First-principles data

Q: What does PBE0-D3(BJ)//ωB97X-D3(BJ) give for gaseous TiOF (name: fluorooxotitanium) (remark: not checked against measurements)?
A: The vertical ionization potential is 8.63 eV, the IE_ad is 7.89 eV and the vertical EA is 1.37 eV.

Task: estimate the r2SCAN with HSE06 band edges result for the point defect Si(O) in polar orthorhombic HfO2 (#29) (on the 4a site with 3 Hf + 1 O neighbours at a mean 2.21 Å) (remark: a further charge may be stable).
Answer: highest stable charge state 6 e and lowest stable charge state -2 e

Q: What does HSE06-D3(BJ)//r2SCAN+rVV10 give for GaN(0001), with three F for every four top Ga atoms (1.40 nm² cell) (remark: the polar slab has an unscreened field)?
A: The highest occupied energy level of the slab with respect to vacuum is -8.77 eV and the CBM of the slab vs. vacuum is -5.46 eV.

Task: estimate the PBEsol result for the band of the symmetric C-H stretch of CH3 bonded to N (3 modes per cell) at the reacting site after the step O-H* + Hf(NEtMe)4 → O-Hf(NEtMe)3* + HNEtMe on OH/H-terminated Si(100)-(2×1) (one of each per dimer, all OH on the same side of the dimer row) (1.2 nm² cell) (remark: the product may have lower forms).
Answer: average bond length for the stretching mode 1.111 Å

Q: What does ωB97M-V/SMD//B3LYP-D4 give for the reaction intermediate for In–O bond cleavage by F⁻ in InF2(H2O)-OIn(OH)2(H2O) (In2O3 cluster model) in aqueous solution (3 further explicit waters, etchant at 1 mol/L, a path on which the metal first binds the new group; at this point: with the bond whole and a new group other than water on the metal)?
A: The Wiberg bond order between the central In and the leaving O is 0.36, the IAO partial charge of the central In is 1.62 e and the IAO partial charge of the leaving oxygen atom is -0.91 e.

Task: estimate the HSE06 on r2SCAN geometries result for an O atom (bonded to 2 In and 2 Zn; 3.37 Å from the defect) at interstitial H (charge +1; as a hydroxyl; nearest metals Zn at 2.5 Å, Zn at 2.6 Å, Zn at 2.6 Å, In at 2.7 Å and In at 3.2 Å) in amorphous InGaZnO4 of low density (5.24 g/cm³) (remark: such values missed their lab check; a learned potential made the glass; includes a lasting rearrangement of the glass).
Answer: ¹⁷O quadrupole coupling C_Q (eQV_zz/h) -1.81 MHz

Q: What does HSE06+D3(BJ)//r2SCAN+rVV10 give for a 4-atom Pt cluster on monolayer WSe2 (lowest form found, unreacted with the surface) (remark: the same calculation in r2SCAN+rVV10 missed its lab check)?
A: The island binding energy per atom with respect to well-separated adatoms (> 0 if bound) is 0.88 eV, the energy released per atom on forming the adsorbed cluster from free gas-phase atoms (positive if exothermic) is 3.57 eV and the dissociation energy into adsorbed 2-atom and 2-atom clusters is 2.97 eV.

Q: What does LAK on r2SCAN geometries give for an O atom (neighbours In at 2.06 Å (which has 3 O), In at 2.14 Å (6 O), In at 2.18 Å (6 O); 3.71 Å from the defect) at an O vacancy (charge +1; the missing O was bonded to 4 In; nearest metals In at 2.1 Å, In at 2.2 Å, In at 2.3 Å, In at 2.7 Å and Ga at 3.6 Å) in a-InGaO (In:Ga = 2:1) (remark: a learned potential made the glass; this form is never the stable one in HSE06)?
A: The s-like net spin within the atom's PAW radius is 0.003 electrons and the p-projected spin density integrated over the atomic PAW sphere is 0.054 electrons.